DFT results

Q: What does r2SCAN give for Zr3PdPt2In2Ga (space group Amm2)?
A: The Ga 4p PDOS at EF (states/eV/Ga atom) is 0.11.

Task: estimate the r2SCAN result for MgPd2Au (space group P4/mmm).
Answer: Pd 4d PDOS at EF (states/eV/Pd atom) 0.39 and Au 5d PDOS at EF (states/eV/Au atom) 0.086

Q: What does r2SCAN give for SrLa₃Ni (space group Pm3̄m, cubic)?
A: The Sr 4d PDOS at EF (states/eV/Sr atom) is 0.86, the La 5d PDOS at EF (states/eV/La atom) is 1.65, the La 4f PDOS at EF (states/eV/La atom) is 0.14 and the Ni 3d PDOS at EF (states/eV/Ni atom) is 0.40.

Task: estimate the r2SCAN result for Ti₂Sn (space group P6₃/mmc, hexagonal).
Answer: Ti 3d PDOS at EF (states/eV/Ti atom) 0.35, Sn 5s PDOS at EF (states/eV/Sn atom) 0.001 and Sn 5p PDOS at EF (states/eV/Sn atom) 0.023

Q: What does r2SCAN give for CaRhZn (space group Imma, orthorhombic)?
A: The Ca 3d PDOS at EF (states/eV/Ca atom) is 0.31, the Rh 4d PDOS at EF (states/eV/Rh atom) is 0.47 and the Zn 3d PDOS at EF (states/eV/Zn atom) is 0.012.

Q: What does r2SCAN give for Bi₃TiO₇ (space group C222₁, orthorhombic)?
A: The Bi 6s PDOS at EF (states/eV/Bi atom) is 0.32, the Bi 6p PDOS at EF (states/eV/Bi atom) is 0.035, the Ti 3d PDOS at EF (states/eV/Ti atom) is 0.21 and the O 2p PDOS at EF (states/eV/O atom) is 0.41.

Q: What does r2SCAN give for Ca₃Au₂Al₉ (space group Immm, orthorhombic)?
A: The Ca 3d PDOS at EF (states/eV/Ca atom) is 0.43, the Au 5d PDOS at EF (states/eV/Au atom) is 0.074 and the Al 3p PDOS at EF (states/eV/Al atom) is 0.26.

Q: What does r2SCAN give for Ca₃Cu₇Al₂ (space group R3̄m, rhombohedral)?
A: The Ca 3d PDOS at EF (states/eV/Ca atom) is 0.47, the Cu 3d PDOS at EF (states/eV/Cu atom) is 0.075 and the Al 3p PDOS at EF (states/eV/Al atom) is 0.38.

Q: What does r2SCAN give for CaCo₂N₂ (space group I4/mcm, tetragonal)?
A: The Ca 3d PDOS at EF (states/eV/Ca atom) is 0.087, the Co 3d PDOS at EF (states/eV/Co atom) is 0.29 and the N 2p PDOS at EF (states/eV/N atom) is 0.090.

Task: estimate the r2SCAN result for VMo5Rh6 (space group Immm).
Answer: V 3d PDOS at EF (states/eV/V atom) 0.96, Mo 4d PDOS at EF (states/eV/Mo atom) 0.66 and Rh 4d PDOS at EF (states/eV/Rh atom) 0.36

Task: estimate the r²SCAN+rVV10 result for CsVSe3 (space group C2221).
Answer: V 3d PDOS at EF (states/eV/V atom) 0.25 and Se 4p PDOS at EF (states/eV/Se atom) 0.31

Q: What does r2SCAN give for MgPtIn₅ (space group P4/mmm, tetragonal)?
A: The Pt 5d PDOS at EF (states/eV/Pt atom) is 0.23, the In 5s PDOS at EF (states/eV/In atom) is 0.14 and the In 5p PDOS at EF (states/eV/In atom) is 0.30.